Calculated properties

diffusion of the pair of substitutional As and a vacancy on Si sites along the (112)[1-10] symmetric tilt grain boundary in C11b WSi2 | RPBE (remark: not checked against measurements) | E_segr vs the same defect in bulk WSi₂ (<0 = bound): -1.70 eV